## OH⁻ attack on a Si(OH)<sub>3</sub>-GeH<sub>3</sub> cluster representing SiGe with Si–Ge bond rupture in aqueous medium, 3 further explicit waters, etchant at 1 mol/L, associative path
PBE0-D3(BJ)/SMD//B3LYP-D4 results
remark: this method missed its lab check; the change with temperature is unreliable; ωB97M-V's barriers for Ge and SiGe are far above those from measured etch rates
log10 of the Eyring rate per bond in s⁻¹ (80 °C, 1 mol/L of etchant): 3.8